An oxygen divacancy in m-hafnium oxide (O sites: CN = 4 to Hf, d_avg = 2.20 Å, and CN = 3 to Hf, d_avg = 2.08 Å, M = 1 μB (q = +1), 0 μB (q = 0)) was studied in HSE06 (remark: the host also self-traps holes; such energies were too low in their lab check), where its vertical photoluminescence energy for hole capture at charge 0 equals 3.36 eV and its vertical absorption energy for exciting a valence band electron to the defect at charge +1 equals 4.91 eV.